Task: estimate the PBEsol on HSE06 geometries result for substitutional beryllium in carbon (space group Fd-3m, No. 227) (charge +1, spin 3/2, about Td symmetry, nucleus: C with 4 C at 1.53 to 1.55 Å, 3.9 Å from the atom with the most spin, mean of 12 alike).
Answer: ¹³C Fermi contact term a 3.28 MHz, ¹³C anisotropic hyperfine parameter b (A∥ = a + 2b) 1.48 MHz and N↑ − N↓ in the atom's Voronoi cell 0.034 electrons

Q: What does DD-PBE0 on HSE06 geometries give for rhodium on the silicon site in 3C-silicon carbide (3C polytype, charge 0, spin 1/2, about C3v symmetry, nucleus: C with 3 Si at 1.87 to 1.89 Å and 1 Rh at 1.99 Å, 1.99 Å from the atom with the most spin, mean of 3 alike)?
A: The ¹³C Fermi contact term a is -2.66 MHz, the ¹³C anisotropic hyperfine parameter b (A∥ = a + 2b) is 3.38 MHz and the N↑ − N↓ in the atom's Voronoi cell is 0.035 electrons.